Computed values

crystal & system & method & remark & initial-state component of the Mo 3d5/2 chemical shift with respect to molybdenum bonded to 2 oxygen and 2 chlorine atoms in gaseous MoO$_2$Cl$_2$ [eV] \\
\hline
adsorbate-free wurtzite-type ZnO(10$\bar{1}$0) & Mo atom (bonded to 2 O and 2 Cl, and to O of the surface) of intact adsorbed MoO2Cl2, coverage 0.75 per nm² & r2SCAN ΔSCF on r2SCAN+rVV10 geometries & not checked against measurements; partly dissociated, with a bond stretched by over 18%; at best metastable, as a reacted form is lower; less sure for a transition metal in a compound & -0.06 \\